Simulation summary

Crystal, Space group, System, Functional, Remark, Computed energy band gap [eV]
AlGa6N3As4, Imm2, +1.12% shear strain between [010] and [001], HSE06, -, 0.42
monogermane (GeH4), C2/c, at 2 GPa, evGW@r2SCAN, -, 8.47
niobium chromium nitride Nb5CrN6, C2/m, -, PBEsol, not the ground state, 0.00
C6Al2Cl10N2S4, P-1, at 1.5 GPa, DD-r2SCANH, -, 2.35
Th2NAsO, P1, -, HLE17, -, 1.21
intermetallic CsIn3, I-4m2, -0.5% uniaxial strain along [001], PBEsol, doubtful: the gap is so narrow that the bands may be crossed or inverted, 0.06
Sb4N6O, Pnnm, -, B1WC, -, 2.35
CdPb2NSb, P4/mmm, -, r²SCAN, -, 0.00